Calculations on HgAg₂GeTe₂Se₂ [C2] with r2SCAN+rVV10 yield a heat of formation of -0.15 eV per atom. Calculations on Al₇SbTe₁₆O₄₄ [P1] with r2SCANh yield a heat of formation of -1.61 eV per atom.